DFT results

## a-InGaO (In:Ga = 1:1), O atom (bonded to 1 In and 2 Ga; 2.60 Å from the defect) at interstitial H (charge -1; as a hydroxyl; nearest metals Ga at 2.4 Å, In at 2.6 Å, In at 2.7 Å, Ga at 2.8 Å and Ga at 2.9 Å)
HSE06 on r2SCAN geometries results
remark: such values missed their lab check; a learned potential made the glass; the structure isn't a minimum in HSE06; metals trap two of the electrons, and in HSE06 such forms are almost never as stable as charge +1; includes a lasting rearrangement of the glass
quadrupole coupling C_Q of ¹⁷O: 6.39 MHz

## amorphous InGaZnO4 of low density (4.75 g/cm³), O atom (bonded to 2 In and 1 Ga; 3.41 Å from the defect) at an O vacancy (charge +2; the missing O was bonded to 2 In and 1 Ga; nearest metals Ga at 2.0 Å, In at 2.4 Å, Zn at 2.8 Å, Ga at 2.8 Å and In at 2.8 Å)
LAK on r2SCAN geometries results
remark: such values missed their lab check; a learned potential made the glass; includes a lasting rearrangement of the glass; the sign means little, as η is near 1
quadrupole coupling C_Q of ¹⁷O: -4.10 MHz